Computed values

amorphous In-Ga oxide (In:Ga = 1:5), In atom (bonded to 5 O at 2.11 to 2.20 Å), defect-free, quenched sample 7 / HSE06 on r²SCAN geometries (remark: such values missed their lab check, which had only other elements; a learned potential made the glass) / quadrupole coupling C_Q of ¹¹⁵In: 143 MHz
In-Zn-O in the amorphous phase (In:Zn at. ratio 5:1), In atom (bonded to 6 O at 2.13 to 2.33 Å), pristine, quenched model 4 / r2SCAN meta-GGA (remark: such values missed their lab check, which had only other elements; a learned potential made the glass) / quadrupole coupling C_Q of ¹¹⁵In: 136 MHz / field-gradient asymmetry η: 0.72
amorphous In-Zn oxide (In:Zn = 2:1), In atom (bonded to 6 O at 2.14 to 2.40 Å), defect-free, quenched sample 7 / r2SCAN meta-GGA (remark: such values missed their lab check, which had only other elements; a learned potential made the glass) / quadrupole coupling C_Q of ¹¹⁵In: 170 MHz / field-gradient asymmetry η: 0.30
In-Ga-O in the amorphous phase (In:Ga at. ratio 1:2), In atom (bonded to 5 O and 1 H; to 5 O without the defect; 2.05 Å from the defect) at an O vacancy holding one H (charge +1; as H on metal; the missing O was bonded to 1 In and 2 Ga; nearest metals Ga at 1.8 Å, Ga at 1.9 Å, In at 2.1 Å, Ga at 3.0 Å and Ga at 3.3 Å) / r2SCAN meta-GGA (remark: such values missed their lab check, which had only other elements; a learned potential made the glass) / quadrupole coupling C_Q of ¹¹⁵In: 275 MHz / field-gradient asymmetry η: 0.44
amorphous mixed oxide of indium, gallium and zinc in the atomic proportions 10:1:1, In atom (bonded to 6 O; 3.38 Å from the defect) at interstitial H (charge -1; as a hydroxyl; nearest metals In at 2.7 Å, In at 2.8 Å, Zn at 2.9 Å, In at 3.2 Å and In at 3.3 Å) / HSE06 on r²SCAN geometries (remark: such values missed their lab check, which had only other elements; a learned potential made the glass; it may ionize in a larger cell; metals trap two of the electrons, and in HSE06 such forms are almost never as stable as charge +1) / quadrupole coupling C_Q of ¹¹⁵In: 202 MHz
In-Zn-O in the amorphous phase (In:Zn at. ratio 1:2), In atom (bonded to 5 O at 2.11 to 2.19 Å), pristine, quenched model 7 / HSE06 on r²SCAN geometries (remark: such values missed their lab check, which had only other elements; a learned potential made the glass) / quadrupole coupling C_Q of ¹¹⁵In: 177 MHz
In-Ga-O in the amorphous phase (In:Ga at. ratio 1:1), In atom (bonded to 6 O at 2.10 to 2.38 Å), pristine, quenched model 5 / r2SCAN meta-GGA (remark: such values missed their lab check, which had only other elements; a learned potential made the glass) / quadrupole coupling C_Q of ¹¹⁵In: 184 MHz / field-gradient asymmetry η: 0.40
amorphous mixed oxide of indium, gallium and zinc in the atomic proportions 3:2:1, In atom (bonded to 5 O; 2.93 Å from the defect) at interstitial H (charge -1; as a hydroxyl; nearest metals Ga at 2.5 Å, In at 2.7 Å, In at 2.9 Å, In at 2.9 Å and In at 3.0 Å) / LAK on r²SCAN geometries (remark: such values missed their lab check, which had only other elements; a learned potential made the glass; it may ionize in a larger cell; metals trap two of the electrons, and in HSE06 such forms are almost never as stable as charge +1; includes a lasting rearrangement of the glass) / quadrupole coupling C_Q of ¹¹⁵In: -61 MHz
amorphous mixed oxide of indium, gallium and zinc in the atomic proportions 3:1:1, In atom (bonded to 5 O; to 6 O without the defect; 2.46 Å from the defect) at an O vacancy holding one H (charge +1; as H on metal; the missing O was bonded to 2 In and 2 Zn; nearest metals Zn at 1.7 Å, Zn at 1.8 Å, In at 2.5 Å, In at 2.7 Å and Zn at 3.6 Å) / r2SCAN meta-GGA (remark: such values missed their lab check, which had only other elements; a learned potential made the glass) / quadrupole coupling C_Q of ¹¹⁵In: -258 MHz / field-gradient asymmetry η: 0.88
amorphous In-Ga oxide (In:Ga = 2:1), In atom (bonded to 6 O; 2.98 Å from the defect) at interstitial H (charge +1; as a hydroxyl; nearest metals In at 2.5 Å, In at 2.6 Å, Ga at 2.6 Å, In at 3.0 Å and In at 3.3 Å) / r2SCAN meta-GGA (remark: such values missed their lab check, which had only other elements; a learned potential made the glass) / quadrupole coupling C_Q of ¹¹⁵In: 269 MHz / field-gradient asymmetry η: 0.81
amorphous In-Ga-Zn oxide (In:Ga:Zn = 5:1:6), In atom (with a share of the trapped electrons; neighbours O at 2.14, 2.20, 2.24 and 2.36 Å; H at 2.03 Å; nearest metal In at 2.89 Å; 1.85 Å from the defect) at an O vacancy with one H 2.6 Å away (charge -1; as H on metal; the missing O was bonded to 2 In and 2 Zn; the metals nearest to the vacant site are In at 1.6 Å, In at 1.9 Å, Zn at 2.6 Å, Zn at 2.7 Å and Zn at 2.9 Å) / r2SCAN meta-GGA (remark: such values missed their lab check, which had only other elements; a learned potential made the glass; it may ionize in a larger cell; metals trap two of the electrons, and in HSE06 such forms are almost never as stable as charge +1) / quadrupole coupling C_Q of ¹¹⁵In: 162 MHz / field-gradient asymmetry η: 0.83
amorphous InGaZnO4 of low density (5.53 g/cm³), In atom (bonded to 5 O; 3.28 Å from the defect) at an O vacancy holding two H (charge 0; as two H on metals; the missing O was bonded to 3 In and 1 Ga; nearest metals Ga at 1.9 Å, In at 2.3 Å, In at 2.4 Å, In at 2.8 Å and Zn at 3.3 Å) / LAK on r²SCAN geometries (remark: such values missed their lab check, which had only other elements; a learned potential made the glass; includes a lasting rearrangement of the glass) / quadrupole coupling C_Q of ¹¹⁵In: 167 MHz
amorphous mixed oxide of indium, gallium and zinc in the atomic proportions 2:1:3, In atom (bonded to 5 O; 2.51 Å from the defect) (the lower in coupling of 2 such) at interstitial H (charge -1; as H on metal; nearest metals In at 1.9 Å, In at 2.5 Å, In at 2.5 Å, Zn at 2.5 Å and Ga at 2.7 Å) / HSE06 on r²SCAN geometries (remark: such values missed their lab check, which had only other elements; a learned potential made the glass; usually not the lowest form at this charge; the sign means little, as η is near 1) / quadrupole coupling C_Q of ¹¹⁵In: -109 MHz
amorphous mixed oxide of indium, gallium and zinc in the atomic proportions 2:1:2, In atom (bonded to 5 O; to 6 O without the defect; 3.45 Å from the defect) at interstitial H (charge -1; as a hydroxyl; nearest metals Zn at 2.5 Å, In at 2.8 Å, In at 3.0 Å, In at 3.1 Å and Zn at 3.2 Å) / HSE06 on r²SCAN geometries (remark: such values missed their lab check, which had only other elements; a learned potential made the glass; metals trap two of the electrons, and in HSE06 such forms are almost never as stable as charge +1) / quadrupole coupling C_Q of ¹¹⁵In: 171 MHz
In-Zn-O in the amorphous phase (In:Zn at. ratio 1:1), In atom (bonded to 6 O; 3.30 Å from the defect) at an O vacancy holding two H (charge +2; as one H on metal and a hydroxyl; the missing O was bonded to 3 In; nearest metals In at 1.9 Å, In at 2.3 Å, In at 2.7 Å, Zn at 3.3 Å and Zn at 3.4 Å) / HSE06 on r²SCAN geometries (remark: such values missed their lab check, which had only other elements; a learned potential made the glass; includes a lasting rearrangement of the glass) / quadrupole coupling C_Q of ¹¹⁵In: 116 MHz
In-Zn-O in the amorphous phase (In:Zn at. ratio 1:3), In atom (bonded to 6 O; 3.16 Å from the defect) at an O vacancy with one H 3.5 Å away (charge -1; as H on metal; the missing O was bonded to 1 In and 3 Zn; the metals nearest to the vacant site are Zn at 1.5 Å, Zn at 2.0 Å, Zn at 2.1 Å, In at 2.1 Å and In at 3.5 Å) / LAK on r²SCAN geometries (remark: such values missed their lab check, which had only other elements; a learned potential made the glass; it may ionize in a larger cell; metals trap two of the electrons, and in HSE06 such forms are almost never as stable as charge +1) / quadrupole coupling C_Q of ¹¹⁵In: -337 MHz